B2 CoGa (space group Pm3̄m) / r2SCAN meta-GGA / theoretical density: 9.17 g/cm3 / energy relative to the most stable decomposition products: -10 meV atom⁻¹ / atomisation energy per atom: 3.97 eV atom⁻¹ / Fermi-level density of states: 0.31 per eV per atom
BiCuSe₂ (space group Pnma) / r2SCAN+rVV10 / theoretical density: 7.26 g/cm3 / energy relative to the most stable decomposition products: 25 meV atom⁻¹ / atomisation energy per atom: 3.31 eV atom⁻¹
Sr24TaW7O48 (space group P-1) / r2SCANh / theoretical density: 6.31 g/cm3 / energy relative to the most stable decomposition products: 13 meV atom⁻¹
Ba₈La₁₅ScO₃₂ (space group R3̄m) / HSE06 hybrid DFT / theoretical density: 5.53 g/cm3 / energy relative to the most stable decomposition products: 17 meV atom⁻¹